zirconium dioxide (P2$_1$/c), Ni interstitial migration, monoclinic, charge state 0
functional: HSE06
migration barrier (within the (1 0 0) plane): 1.64 eV

Al20 Cr2 La1 (Fd$\bar{3}$m), (111) face, outermost layer 3 Al, subsurface 3 Al and 6 Al
functional: r2SCAN
work function: 4.4 eV

In2TeO6 (P321), Sb on Te's site, site 1a at 0 0 0
functional: r2SCAN with HSE06 band edges
remark: further charges may be stable
unpaired electrons (charge 0): 1
unpaired electrons (charge -1): 0.00

wollastonite (calcium metasilicate) (P$\bar{1}$), F$_\text{O}$, atomic position 2i: 0.24, 0.63, 0.52
functional: r2SCAN with HSE06 band edges
transition level above valence band (+1/-1): 4.85 eV
transition level below conduction band (+1/-1): 1.81 eV